compound, space group, functional, minimum spin-conserving direct band gap (HSE06+G0W0) [eV], spin splitting of the conduction band edge (HSE06+G0W0) [eV], QP energy gap Eg from HSE06-based G0W0 [eV], "VBM spin splitting (G0W0, HSE06 starting point) [eV]"
YMoO3, Pnma, G0W0@HSE06, 3.21, 0.00, 3.21, 0.00